At the r2SCAN+rVV10 shifted to the HSE06 gap level, HoBr3 in C2/m (remark: 4f levels left out) shows a direct absorption edge (α = 1 μm⁻¹) of 5.28 eV, a theoretical blueshift of the absorption onset from the bandgap of 0.40 eV, a direct absorption edge (α = 10 μm⁻¹) of 5.49 eV, an absorption coefficient at 589 nm from direct transitions of 0.00 per μm and a maximum theoretical PV efficiency for a 0.5-micrometer-thick absorber (direct absorption only) of 0.0 %.

According to r2SCAN shifted to the HSE06 gap, C1 Ho1 N2 O2 Tb1 in P3m1 (remark: 4f levels left out) has a direct absorption edge (α = 1 μm⁻¹) of 5.95 eV, a theoretical blueshift of the absorption onset from the bandgap of 0.78 eV, a direct absorption edge (α = 10 μm⁻¹) of 6.29 eV, an absorption coefficient at 589 nm from direct transitions of 0.00 per μm and a maximum theoretical PV efficiency for a 0.5-micrometer-thick absorber (direct absorption only) of 0.0 %.

According to r2SCAN+rVV10 shifted to the HSE06 gap, C7H6MnN4O2 in P21/c has a direct absorption edge (α = 1 μm⁻¹) of 3.62 eV, a theoretical blueshift of the absorption onset from the bandgap of 0.09 eV, a direct absorption edge (α = 10 μm⁻¹) of 3.67 eV, an absorption coefficient at 589 nm from direct transitions of 0.00 per μm and a maximum theoretical PV efficiency for a 0.5-micrometer-thick absorber (direct absorption only) of 0.8 %.

At the r2SCAN shifted to the HSE06 gap level, Y$_2$O$_3$ (yttria) in R-3c shows a direct absorption edge (α = 1 μm⁻¹) of 6.21 eV, a theoretical blueshift of the absorption onset from the bandgap of 0.16 eV, a direct absorption edge (α = 10 μm⁻¹) of 6.46 eV, an absorption coefficient at 589 nm from direct transitions of 0.00 per μm and a maximum theoretical PV efficiency for a 0.5-micrometer-thick absorber (direct absorption only) of 0.0 %.

According to r2SCAN shifted to the HSE06 gap, F3 I1 Sr2 in C2/m has a direct absorption edge (α = 1 μm⁻¹) of 5.36 eV, a theoretical blueshift of the absorption onset from the bandgap of 0.21 eV, a direct absorption edge (α = 10 μm⁻¹) of 5.77 eV, an absorption coefficient at 589 nm from direct transitions of 0.00 per μm and a maximum theoretical PV efficiency for a 0.5-micrometer-thick absorber (direct absorption only) of 0.0 %.

At the r2SCAN+rVV10 shifted to the HSE06 gap level, At4 Mg1 Pb1 in C2/m shows a direct absorption edge (α = 1 μm⁻¹) of 2.91 eV, a theoretical blueshift of the absorption onset from the bandgap of 0.34 eV, a direct absorption edge (α = 10 μm⁻¹) of 3.30 eV, an absorption coefficient at 589 nm from direct transitions of 0.00 per μm and a maximum theoretical PV efficiency for a 0.5-micrometer-thick absorber (direct absorption only) of 4.9 %.

At the r2SCAN shifted to the HSE06 gap + spin-orbit coupling level, BiScO$_3$ (bismuth scandate) in R3c shows a direct absorption edge (α = 1 μm⁻¹) of 3.89 eV, a theoretical blueshift of the absorption onset from the bandgap of 0.07 eV, a direct absorption edge (α = 10 μm⁻¹) of 4.00 eV, an absorption coefficient at 589 nm from direct transitions of 0.00 per μm and a maximum theoretical PV efficiency for a 0.5-micrometer-thick absorber (direct absorption only) of 0.1 %.

According to r2SCAN+rVV10 shifted to the HSE06 gap, the cesium cadmium bromide Cs$_3$CdBr$_5$ in I4/mcm has a direct absorption edge (α = 1 μm⁻¹) of 4.44 eV, a theoretical blueshift of the absorption onset from the bandgap of 0.09 eV, a direct absorption edge (α = 10 μm⁻¹) of 5.69 eV, an absorption coefficient at 589 nm from direct transitions of 0.00 per μm and a maximum theoretical PV efficiency for a 0.5-micrometer-thick absorber (direct absorption only) of 0.0 %.

At the r2SCAN+rVV10 shifted to the HSE06 gap level, the francium platinum sulfide Fr$_2$Pt$_3$S$_4$ in Fmmm shows a direct absorption edge (α = 1 μm⁻¹) of 2.78 eV, a theoretical blueshift of the absorption onset from the bandgap of 0.16 eV, a direct absorption edge (α = 10 μm⁻¹) of 3.08 eV, an absorption coefficient at 589 nm from direct transitions of 0.00 per μm and a maximum theoretical PV efficiency for a 0.5-micrometer-thick absorber (direct absorption only) of 6.8 %.

At the r2SCAN+rVV10 shifted to the HSE06 gap level, the rubidium ytterbium bromide RbYbBr$_3$ in Pnma shows a direct absorption edge (α = 1 μm⁻¹) of 3.81 eV, a theoretical blueshift of the absorption onset from the bandgap of 0.75 eV, a direct absorption edge (α = 10 μm⁻¹) of 3.99 eV, an absorption coefficient at 589 nm from direct transitions of 0.00 per μm and a maximum theoretical PV efficiency for a 0.5-micrometer-thick absorber (direct absorption only) of 1.7 %.

According to r2SCAN shifted to the HSE06 gap, the barium bismuth tungsten oxide Ba$_3$Bi$_2$WO$_9$ in P-3c1 has a direct absorption edge (α = 1 μm⁻¹) of 2.96 eV, a theoretical blueshift of the absorption onset from the bandgap of 0.21 eV, a direct absorption edge (α = 10 μm⁻¹) of 3.11 eV, an absorption coefficient at 589 nm from direct transitions of 0.00 per μm and a maximum theoretical PV efficiency for a 0.5-micrometer-thick absorber (direct absorption only) of 5.5 %.

According to r2SCAN+rVV10 shifted to the HSE06 gap, Ga1 H2 P1 S4 in P1 has a direct absorption edge (α = 1 μm⁻¹) of 3.52 eV, a theoretical blueshift of the absorption onset from the bandgap of 0.11 eV, a direct absorption edge (α = 10 μm⁻¹) of 4.19 eV, an absorption coefficient at 589 nm from direct transitions of 0.00 per μm and a maximum theoretical PV efficiency for a 0.5-micrometer-thick absorber (direct absorption only) of 1.1 %.

At the r2SCAN+rVV10 shifted to the HSE06 gap level, the yttrium cadmium indium chloride YCdInCl$_6$ in P-31c shows a direct absorption edge (α = 1 μm⁻¹) of 3.98 eV, a theoretical blueshift of the absorption onset from the bandgap of 0.21 eV, a direct absorption edge (α = 10 μm⁻¹) of 4.68 eV, an absorption coefficient at 589 nm from direct transitions of 0.00 per μm and a maximum theoretical PV efficiency for a 0.5-micrometer-thick absorber (direct absorption only) of 0.2 %.

At the r2SCAN shifted to the HSE06 gap level, B2 Mo1 O6 in C2 shows a direct absorption edge (α = 1 μm⁻¹) of 4.31 eV, a theoretical blueshift of the absorption onset from the bandgap of 0.12 eV, a direct absorption edge (α = 10 μm⁻¹) of 4.53 eV, an absorption coefficient at 589 nm from direct transitions of 0.00 per μm and a maximum theoretical PV efficiency for a 0.5-micrometer-thick absorber (direct absorption only) of 0.0 %.

At the r2SCAN+U shifted to the HSE06 gap level, the sodium cobalt indium fluoride NaCoInF$_6$ in P-31c shows a direct absorption edge (α = 1 μm⁻¹) of 5.87 eV, a theoretical blueshift of the absorption onset from the bandgap of 1.49 eV, a direct absorption edge (α = 10 μm⁻¹) of 7.51 eV, an absorption coefficient at 589 nm from direct transitions of 0.00 per μm and a maximum theoretical PV efficiency for a 0.5-micrometer-thick absorber (direct absorption only) of 0.0 %.

At the r2SCAN shifted to the HSE06 gap level, ZrSnGe2O7 in C2 shows a direct absorption edge (α = 1 μm⁻¹) of 4.16 eV, a theoretical blueshift of the absorption onset from the bandgap of 0.05 eV, a direct absorption edge (α = 10 μm⁻¹) of 4.39 eV, an absorption coefficient at 589 nm from direct transitions of 0.00 per μm and a maximum theoretical PV efficiency for a 0.5-micrometer-thick absorber (direct absorption only) of 0.0 %.

According to r2SCAN+U shifted to the HSE06 gap, FrMnF3 in R-3m has a direct absorption edge (α = 1 μm⁻¹) of 6.30 eV, a theoretical blueshift of the absorption onset from the bandgap of 1.44 eV, a direct absorption edge (α = 10 μm⁻¹) of 7.58 eV, an absorption coefficient at 589 nm from direct transitions of 0.00 per μm and a maximum theoretical PV efficiency for a 0.5-micrometer-thick absorber (direct absorption only) of 0.0 %.

According to r2SCAN+rVV10 shifted to the HSE06 gap, Cs3 H1 I2 in P-3m1 has a direct absorption edge (α = 1 μm⁻¹) of 4.21 eV, a theoretical blueshift of the absorption onset from the bandgap of 0.17 eV, a direct absorption edge (α = 10 μm⁻¹) of 4.62 eV, an absorption coefficient at 589 nm from direct transitions of 0.00 per μm and a maximum theoretical PV efficiency for a 0.5-micrometer-thick absorber (direct absorption only) of 0.0 %.

At the r2SCAN shifted to the HSE06 gap level, PbSeO3 in P21/m shows a direct absorption edge (α = 1 μm⁻¹) of 4.17 eV, a theoretical blueshift of the absorption onset from the bandgap of 0.04 eV, a direct absorption edge (α = 10 μm⁻¹) of 4.96 eV, an absorption coefficient at 589 nm from direct transitions of 0.00 per μm and a maximum theoretical PV efficiency for a 0.5-micrometer-thick absorber (direct absorption only) of 0.0 %.

According to r2SCAN shifted to the HSE06 gap, K1 O7 Sc1 Si2 Sr1 in P2$_1$/c has a direct absorption edge (α = 1 μm⁻¹) of 6.97 eV, a theoretical blueshift of the absorption onset from the bandgap of 0.22 eV, a direct absorption edge (α = 10 μm⁻¹) of 7.11 eV, an absorption coefficient at 589 nm from direct transitions of 0.00 per μm and a maximum theoretical PV efficiency for a 0.5-micrometer-thick absorber (direct absorption only) of 0.0 %.

At the r2SCAN+U shifted to the HSE06 gap level, Ca$_2$V(HPO$_4$)$_2$(PO$_4$)·H$_2$O in C2/c shows a direct absorption edge (α = 1 μm⁻¹) of 3.39 eV, a theoretical blueshift of the absorption onset from the bandgap of 0.03 eV, a direct absorption edge (α = 10 μm⁻¹) of 6.76 eV, an absorption coefficient at 589 nm from direct transitions of 0.00 per μm and a maximum theoretical PV efficiency for a 0.5-micrometer-thick absorber (direct absorption only) of 0.9 %.

At the r2SCAN shifted to the HSE06 gap level, the cesium barium tantalum oxide Cs$_2$BaTa$_2$O$_7$ in I4/mmm shows a direct absorption edge (α = 1 μm⁻¹) of 4.65 eV, a theoretical blueshift of the absorption onset from the bandgap of 1.09 eV, a direct absorption edge (α = 10 μm⁻¹) of 5.17 eV, an absorption coefficient at 589 nm from direct transitions of 0.00 per μm and a maximum theoretical PV efficiency for a 0.5-micrometer-thick absorber (direct absorption only) of 0.0 %.

According to r2SCAN+rVV10 shifted to the HSE06 gap, RbCu2Br2Cl in Cmcm has a direct absorption edge (α = 1 μm⁻¹) of 3.77 eV, a theoretical blueshift of the absorption onset from the bandgap of 0.29 eV, a direct absorption edge (α = 10 μm⁻¹) of 5.12 eV, an absorption coefficient at 589 nm from direct transitions of 0.00 per μm and a maximum theoretical PV efficiency for a 0.5-micrometer-thick absorber (direct absorption only) of 0.7 %.

At the r2SCAN+rVV10 shifted to the HSE06 gap level, the cesium terbium yttrium sulfide Cs$_3$TbY$_2$S$_6$ in C2/m (remark: 4f levels left out) shows a direct absorption edge (α = 1 μm⁻¹) of 3.62 eV, a theoretical blueshift of the absorption onset from the bandgap of 0.58 eV, a direct absorption edge (α = 10 μm⁻¹) of 3.77 eV, an absorption coefficient at 589 nm from direct transitions of 0.00 per μm and a maximum theoretical PV efficiency for a 0.5-micrometer-thick absorber (direct absorption only) of 0.7 %.